Calculated properties

When Y4BiIn3(AsO4)8 (space group I-42m) is calculated with B3LYP, the calculated band gap is 4.34 eV.
We ran r2SCAN+rVV10 on Ir2AsO6 (space group C2/m) and found that its calculated band gap is 0.00 eV.
We ran HSE06 on Sc17WMo3O36 (space group P1) and found that its calculated band gap is 1.96 eV.
We ran HSE06 on Ru2Zn2B (space group Cmcm) and found that its calculated band gap is 0.00 eV.
When Pb16HfTi15O48 (space group Fm-3m) is calculated with r2SCANh, the calculated band gap is 2.63 eV.
We ran HSE06 on CaHf15O31 (space group P1) and found that its calculated band gap is 4.67 eV.
When copper(I) tetracyanoborate (space group P-43m) is calculated with DD-r2SCANH with spin-orbit coupling, the calculated band gap is 6.30 eV.
We ran TASK on rocksaline MgMoN2 and found that its calculated band gap is 0.92 eV.
When ScIn3S6 (space group R3) is calculated with DD-RSH-CAM with spin-orbit coupling, the calculated band gap is 2.49 eV.
When Ag7CuCr8Zr8S32 (space group Fmm2) is calculated with HSE06, the calculated band gap is 1.34 eV.
We ran HSE06 on platinum pernitride (space group Pa-3) and found that its calculated band gap is 2.46 eV.
When Sr2SBr2 (space group P-3m1) is calculated with r2SCAN+rVV10, the calculated band gap is 3.90 eV.
When titanyl sulfate (space group P212121) is calculated with an optimally tuned hybrid, the calculated band gap is 4.86 eV.
We ran HSE06 on AuPO4 (space group C2/c) and found that its calculated band gap is 3.54 eV.
We ran HSE06 on K2GeTe4 (space group P21/c) and found that its calculated band gap is 1.71 eV.
When Li4Ni3Ti5O16 (space group Cm) is calculated with r2SCAN+U+rVV10, the calculated band gap is 0.41 eV.